- bare GaN(101̄0) surface, ordered monolayer of the phosphonic acid C12H27O3P (R-PO(OH)2 → RPO3H* + H*, R = dodecyl, H* on a surface anion), grafting density 3.04 molecules/nm², 1 per simulation cell: BEEF-vdW on rev-vdW-DF2 geometries (remark: not checked against measurements; protons moved, so the layer isn't quite the equation's product) reaction energy per molecule (from the uncoated surface and the gas, negative if favourable) -5.50 eV
- clean nickel (111) surface, ordered monolayer of the alkyne C14H26 (R-C≡CH → RCC* + ½ H2, R = dodecyl), grafting density 4.81 molecules/nm², 1 per simulation cell: BEEF-vdW on rev-vdW-DF2 geometries (remark: not checked against measurements) reaction energy per molecule (from the uncoated surface and the gas, negative if favourable) -1.87 eV, work function of the uncoated surface 5.28 eV